compound & symmetry & system & theory & remark & work function [eV] & experimental value \\
\hline
Mg5TiIr6 & - & (001) film, about 13 Å thick ({110} on the underlying cubic axes), with Zn for the outermost Mg & hybrid DFT (HSE06) & - & 4.30 & - \\
(1 1 0)-oriented scandium monotelluride surface & P4/nmm & 8.4 Å film & DFT (r2SCAN) & doubtful & 3.27 & - \\
Ca-Ni-Ga compound CaNi2Ga2 & I4/mmm & (1 0 0) surface plane, 6.1 Å film & hybrid DFT (HSE06) & doubtful & 3.88 & - \\
zirconium aluminum oxide (Zr3Al2O) & P4132 & (0 0 1) surface plane, 7.3 Å film & DFT (LDA) & - & 3.77 & - \\
W-Ru compound WRu5 & P-62m & (10-10) surface plane, 4.1 Å film & TM & - & 4.56 & - \\
barium tantalum oxide (Ba2TaO4) & I4/mmm & (0 0 1) surface plane, 19.9 Å film & hybrid DFT (HSE06) & doubtful & 2.62 & - \\
hafnium tantalum boride (HfTaB4) & P6/mmm & (11-20) surface plane, 7.8 Å film & HSE12s+SOC & - & 4.95 & - \\
WSeTe & - & free-standing 2D crystal & PBEsol+SOC & - & 4.62 & - \\
Sr-Zn-Al compound SrZn2Al2 & - & (100)-oriented slab, about 8 Å thick (on the ordered crystal's own axes) & OFR2 & - & 3.65 & - \\
Ba-Sr-In compound BaSrIn & - & (110)-oriented slab, about 14 Å thick, with Ca for the outermost Ba & WC & - & 1.99 & - \\
nickel copper telluride (NiCuTe) & P4/nmm & (0 0 1) surface plane, 17.3 Å film & SCAN+rVV10 & - & 4.34 & - \\
Zr2Ni4ZnAl & P-3m1 & (10-10) surface, 7.0 Å film & DFT (LDA) & - & 4.00 & - \\
Ca2Pd2In3 & - & (110) film, about 8 Å thick (on the ordered crystal's own axes), with Ba for the outermost Ca & BEEF-vdW & - & 2.62 & - \\
BaSr2Zn & - & (110) film, about 8 Å thick (on the ordered crystal's own axes), with K for the outermost Ba & DFT (r2SCAN) & - & 2.47 & - \\
rubidium palladium fluoride (RbPdF6) & - & (11-20)-oriented slab, about 8 Å thick (on the ordered crystal's own axes), with Br for the outermost F & DFT (PBEsol) & - & 6.12 & - \\
Hf4ZrSe8Te2 & - & Va(Se)^× (site 8 of 8) in a sheet, 30-atom cell & DFT (r2SCAN) & - & 4.71 & - \\
Co-Ga compound CoGa2 & Cmcm & (0 1 0) surface plane, 12.6 Å film & DFT (r2SCAN) & - & 4.04 & - \\
PtAg & P-3m1 & (0001) surface, 9.5 Å film & DFT (PBEsol) & - & 4.89 & - \\
potassium antimonide (K3Sb2) & C2/c & (1 1 0) surface plane, 19.3 Å film & DFT (PBEsol) & - & 1.92 & - \\
Rh-Pd-Zn compound RhPd4Zn5 & P4/mmm & (1 0 1) surface plane, 11.9 Å film & DFT (PBEsol) & - & 4.36 & - \\
(1 0 0)-oriented cobalt monosilicide surface & Pnma & 5.3 Å film & hybrid DFT (HSE06) & doubtful & 4.90 & CoSi (P213): work function = 4.87 eV (polycrystal) \\
W-Ru-Zn compound WRu2Zn & Fm-3m & (1 1 0) surface plane, 8.6 Å film & BLYP & - & 4.07 & - \\
Sr-Ag-Al compound Sr2AgAl & P21/m & (1 0 0) surface plane, 11.9 Å film & DFT (PBEsol) & - & 2.89 & - \\
yttrium iridium boride (YIr2B2) & Fddd & (0 1 0) surface plane, 9.2 Å film & DFT (r2SCAN) & - & 4.61 & - \\
Sr-Au-Al compound Sr2AuAl & R3m & (11-20) surface plane, 9.0 Å film & hybrid DFT (HSE06) & - & 2.95 & - \\
lanthanum nitride (LaN2) & C2/c & (0 1 0) surface plane, 8.2 Å film & DFT (PBEsol) & - & 2.43 & - \\
Sc-Hf-Ir compound ScHfIr2 & I4/mmm & (1 0 0) surface plane, 6.6 Å film & optB88-vdW & - & 4.58 & - \\
Co-V compound CoV & P63/mmc & (10-10) surface plane, 12.2 Å film & DFT (r2SCAN) & doubtful & 4.29 & - \\
Sc-Zn-Sn compound Sc6Zn5Sn & - & (010)-oriented slab, about 7 Å thick ({110} on the underlying cubic axes) & hybrid DFT (HSE06) & - & 3.92 & - \\
Ag4SiSe4 & Cm & (010) surface, 4.4 Å film & hybrid DFT (HSE06) & doubtful & 5.73 & - \\
Sr4Sb2N & - & (100)-oriented slab, about 10 Å thick (on the ordered crystal's own axes), with Bi for the outermost Sb & DFT (r2SCAN) & - & 3.68 & - \\
Sc5PtIn4 & P4/mmm & (110) surface, 9.2 Å film & DFT (PBEsol) & - & 3.79 & - \\